| compound | space group | system | functional | remark | result |
|---|---|---|---|---|---|
| ordered InTe0.5Se0.5 | P4/mmm | - | PET-MAD-S 1.6 (machine-learned potential) | - | elastic Debye temperature 190.2 K |
| orthorhombic perovskite SrHfO3 | Pnma | - | r²SCAN+D3(BJ)-ATM | - | volume 13.6 Å³/atom |
| ordered Ge1.5Si1.5N4 | P-6 | neutral antisite Si on the N sublattice (next to 2 Ge and 1 Si), 28-atom cell, from the pure elements | revTPSS | doubtful: it includes the strain energy of another functional's geometry | formation energy 5.32 eV |
| ordered GaP0.25As0.5Sb0.25 | Pm | - | LAK | - | volume 24.8 Å³/atom |
| TaWSi4 | C2/m | (100) facet, 12.0 Å film | PET-MAD-S 1.6 (machine-learned potential) | - | surface energy 2.04 J/m2 |
| GaAlAsP | I212121 | Ge substituting for As, 1 in 8 | GGA-PBE | - | theoretical widest gap near the Fermi level 1.040 eV; theoretical gap between filled and empty levels 0.000 eV |
| WPb2 | P6222 | - | GGA-PBEsol | - | density of states within about 0.2 eV of the Fermi level 0.621 states/eV per atom |
| In2SeS | R3m | sheet, 3 layers | optB88-vdW | doubtful | ionization potential 5.85 eV |